Q: What does HSE06 ΔSCF on r2SCAN+rVV10 geometries give for an N atom (in C16H41HfN4; bonded to 2 C and Hf; one of 3 alike) of reacted Hf(NEt2)4 (turned into C16H41HfN4 (with H from the slab, on O)) on (-111)-oriented monoclinic HfO2 after surface hydroxylation (2.3 × 10¹⁴ terminal and 2.3 × 10¹⁴ bridging OH groups/cm²) (adsorbed at an areal density of 0.57/nm²) (remark: its lab check passed, but had no case like this; other products may be lower)?
A: The core-level N 1s binding energy (from the vacuum level of the adsorbate-free surface, calibrated to one measured line) is 402.01 eV.

Task: estimate the transition-state theory with Eckart tunneling on PBE0-D3(BJ)//ωB97X-D3(BJ) result for the gas-phase oxidative addition Ir(EtCp)(CO) + H2O → IrH(EtCp)(OH)(CO) (remark: the same calculation in ωB97M-V missed its lab check on rates; needs a change of spin, so may be far slower; another path, which needs no crossing of spins, may set the rate; overstated, as the saddle lies below the reactants; may be far slower at low pressure; strong spin-orbit coupling is left out).
Answer: log10 of the rate constant in cm³ molecule⁻¹ s⁻¹ (100 °C, singlet path, high-pressure limit) -10.8, log10 of the rate constant in cm³ molecule⁻¹ s⁻¹ (200 °C, singlet path, high-pressure limit) -11.5, log10 of the rate constant in cm³ molecule⁻¹ s⁻¹ (300 °C, singlet path, high-pressure limit) -12.0 and log10 of the rate constant in cm³ molecule⁻¹ s⁻¹ (400 °C, singlet path, high-pressure limit) -12.3

Q: What does rev-vdW-DF2 give for COOH/Ru(0001) precovered with hfac at a density of 1.3 nm⁻² (1.59 nm² cell, hfac: hexafluoroacetylacetonate)?
A: The net Bader charge on the adsorbate is -0.33 e, the work function change on adsorption is 0.03 eV and the highest harmonic wavenumber of the adsorbate is 3220 cm-1.

Q: What does one-shot HSE06 on r2SCAN+rVV10 orbitals and geometries give for a free-standing (001) film of 6 cation layers cut from polar orthorhombic (Pca21) ZrO2 (polar axis c, 1×2 cell, with 2 × (OH⁻ added on the positive face and H⁺ added on the negative face), doped with 1 La for Zr and 1 F for O per 53 Å² cell, dopants in the outermost cation layer at the polarization's positive face) (remark: not checked against measurements)?
A: The solution energy (taking up hexagonal La2O3 and HF and giving off monoclinic ZrO2 and H2O) is -2.162 eV per La.